At the HSE level, Hg8Sb3O4F15 (P1) shows a calculated lowest direct bandgap of 3.36 eV.
According to r2SCAN+rVV10, ZnHfB2O6 (P312) (spin-restricted) has a crystal density of 6.06 g/cm^3 and an E_coh of 6.56 eV/atom.
At the r²SCAN level, GaMn3H (P4mm) shows an atomic volume of 11.2 Å3/atom.
At the an independent-particle absorption spectrum (r2SCAN, shifted to HSE06's gap) level, tetragonal MoZnSr2O6 shows a double refraction for 589 nm light of 0.009, a refractive index at a wavelength of 589 nm of 2.31 and a calculated blueshift of the optical absorption onset from the electronic band gap of 0.14 eV.
According to r²SCAN, Pt2CaNaP2 (P-3m1) has a crystal density of 7.13 g/cm^3, an E_coh of 4.48 eV/atom and a DOS at EF of 0.53 per eV per atom.
At the PBEsol+U+V (U and V by linear response) level, SmMnSbO (P4/nmm) (element: Mn) (remark: 4f levels left out) shows a band gap calculated with PBEsol+U+V of 0.69 eV.
At the r2SCAN+rVV10 level, Cs2SeBr2Cl4 (I4/mmm) shows a magnetic moment of 0.00 μB per atom.
At the r2SCAN+rVV10 level, Ge6Si (R-3) shows a crystal density of 4.96 g/cm^3, an E_compound − E_competing phases of 4 meV atom⁻¹ and an E_coh of 4.17 eV/atom.
According to r²SCAN, KICl4 (potassium tetrachloroiodate) (I4/mcm) has a magnetic moment of 0.00 μB per atom.
According to G0W0 from r2SCAN, LaNaSiO4 (Pnma) (start: r²SCAN) has a lowest direct QP gap from one-shot GW starting from r2SCAN of 7.12 eV and a ΔEg (direct minus fundamental, G0W0 from r²SCAN) of 0.12 eV.
At the r2SCAN, averaged at 300 K level, Ta3Ba2CsO10 (P4/mmm) shows a mean hole effective mass mh* of 1.98 m₀.
At the r²SCAN level, MS2-LiB (P63/mmc) shows a crystal density of 1.29 g/cm^3, an E_compound − E_competing phases of 41 meV atom⁻¹, an E_coh of 4.08 eV/atom and a DOS at EF of 0.15 per eV per atom.
At the r²SCAN level, KTlCl2 (P4/mmm) shows an ε∞ of 3.30.
According to an independent-particle absorption spectrum (r2SCAN, shifted to HSE06's gap), GaBa2SbO6 (Fm-3m) has a threshold energy hν for an absorption coefficient of 1 per micron of 2.56 eV, a high-frequency dielectric constant ε∞ in the independent-particle approximation of 4.17, a variation of the optical absorption onset with polarisation of 0.00 eV and a calculated blueshift of the optical absorption onset from the electronic band gap of 0.41 eV.
At the r²SCAN level, ordered W0.5Mo0.5Se2 (P-6m2) shows an electron effective mass of 0.83 m₀.
At the DD-r2SCANH with spin-orbit coupling level, Cs2SnF6 (cesium hexafluorostannate) (P-3m1) shows a calculated bandgap of 11.61 eV.